[RPBE//r2SCAN+rVV10] bare wurtzite ZnO(10-10), reaction ZnCl2(py)* + pyridine(g) → ZnCl2(py)2* (py = pyridine) at a top Zn atom (originally bonded to 3 O), 1.34 nm² cell (remark: not checked against measurements; a state may be metastable): ΔE of ligand uptake = -0.18 eV
[a collision-limit estimate on r2SCAN-D4//PBE0-D3(BJ)] gas-phase reaction SnMe3(OCH2CF3) → SnMe3 + OCH2CF3 (remark: not checked against measurements): log10 k_∞ (s⁻¹), upper bound, 200 °C = -18.2, log10 k_∞ (s⁻¹), upper bound, 300 °C = -11.6, log10 k_∞ (s⁻¹), upper bound, 400 °C = -6.9
[PBE0-D3(BJ)//ωB97X-D3(BJ)] gas-phase electron-impact dissociative ionization e + AlH(SiH3) → Al(SiH3)⁺ + H + 2e (remark: not checked against measurements): reaction threshold energy from thermochemistry at 0 K = 9.50 eV
[HISS] silicon dangling bond back-bonded to one oxygen and two germanium atoms near the interface of HfO2/SiO2 on Si0.75Ge0.25(001) biaxially strained to match silicon, d = 0.4 Å from interface 4 into Si0.75Ge0.25, lower Si0.75Ge0.25(001)/SiO2 interface (remark: one site in one model; the same calculation in HSE06 failed its lab check on Si and SiC): defect effective U parameter centered on charge state 0 = 0.97 eV
[HSE06 ΔSCF] SiO2 on relaxed Si0.5Ge0.5(001), mean line of the regular Si atoms inside the amorphous SiO2 in a stack (remark: one small model of the interface; the alloy is an ordered stand-in; the frozen core made Si's shifts 12% too large in test molecules; includes this model's interface dipole): E_B − ⟨E_B⟩ for Si 2p (average taken inside the Si0.5Ge0.5) = 4.15 eV
[optB88-vdW//rev-vdW-DF2] cyclo[CH(SiH)CHCHCHCH] adsorbed on Si-terminated C49-TiSi2(021) (axes a < c < b) (remark: the same calculation in rev-vdW-DF2 missed its lab check): formation energy w.r.t. SiH4(g) + CH4(g) + H2(g) = 4.69 eV
[RPBE//r2SCAN+rVV10] initially clean rutile SnO2(110) with 3.1 O atoms per nm² each replaced by 2 Cl atoms, surface area of 1.29 nm² per cell (remark: sensitive to the slab's thickness): ΔE_vac vs. the unmodified surface (referenced to the potential deep in the slab) = 0.47 eV
[PBEsol] Zr5Sn4 (P63/mcm, no. 193), after r2SCAN structural relaxation: product of bulk resistivity and electron mean free path for current along a, with constant mean free path = 34.7 ×10⁻¹⁶ Ω m², ρ₀λ product along c (constant mean free path approximation) = 14.7 ×10⁻¹⁶ Ω m², ρ×λ figure of merit (constant mean free path, from the isotropic average of the conductivity tensor) = 23.9 ×10⁻¹⁶ Ω m²
[HSE06] BN (F-43m), Co on B's site, charge -1, 3 unpaired electrons: d(Co–N) for the 4 closest N atoms = 1.80 Å, longitudinal force constant Φ_L(Co–N) for the 4 N atoms nearest to Co = 21.2 eV/Å²
[RPBE-D3//r2SCAN+rVV10] acetone adsorbed on amorphous SiO2 with 2.1 OSiMe3 and 2.1 OH per nm², coverage 0.69 per nm², reacted: C4H9O (with CH3 from the surface, on Si) (remark: not checked against measurements; one small patch, and a learned potential made the glass; the surface is metastable, as it has a lower form; other products may be lower): reactive adsorption energy from the gas (negative if exothermic) = -1.31 eV
[RPBE//r2SCAN+rVV10] 4H-SiC (0001) surface with all dangling bonds capped by H, reaction H* + H* → H2(g) (recombinative desorption) at two neighbouring top atoms (Si-H and Si-H), A = 0.98 nm² per surface cell (remark: r2SCAN+rVV10 missed its lab check on barriers; a spin crossing wasn't calculated; a structure isn't fully relaxed; its electronic state is in doubt): reverse activation barrier measured from the adsorbed final state = 0.09 eV
[RPBE//rev-vdW-DF2] reaction TiCp(NH)Cl* → TiCpNCl* + H* on N/Ti-terminated TiN(100): energy barrier for the surface reaction from the adsorbed initial state = 1.56 eV
[r2SCAN+rVV10//rev-vdW-DF2] the reaction CCC* → C2* + C* on Si-terminated PtSi(011) (axes b < a < c) (remark: not checked against measurements; the surface itself rearranges): reaction energy with each species adsorbed separately = 1.76 eV
[HSE06 on r2SCAN+rVV10 geometries] Pca2₁ ZrO2 with 6.25% Ge on the cation sites, zero stress, single Zr30Ge2O64 SQS, homogeneous polarization switching via Pbcm, O ions crossing the cation planes: calculated E_g (at the transition state) = 5.17 eV
[r2SCAN+rVV10] polar orthorhombic (Pca21) ZrO2 with Y on 6.25% of the cation sites and compensating vacancies on 1.56% of the O sites, clamped to the polar phase's (001) plane at -1% biaxial strain, in its own lowest orientation, one quasi-random Zr30Y2O63 cell: effective number of nearest neighbors of Y = 6.4, average bond length l_av of Y = 2.252 Å, effective number of nearest neighbors of Zr = 6.7, average bond length l_av of Zr = 2.137 Å, effective number of nearest neighbors of O = 3.4, average bond length l_av of O = 2.140 Å
[r2SCAN] N_O defect in a-In-Zn-O (In/Zn = 5/1), charge -1, as a nitride ion, with N bonded to In at 2.10 Å, In at 2.14 Å, In at 2.17 Å, In at 2.52 Å (remark: a learned potential made the glass): highest harmonic frequency from a partial Hessian of the defect atoms only = 622 cm^-1, Bader charge q_Bader of that N = -1.47 e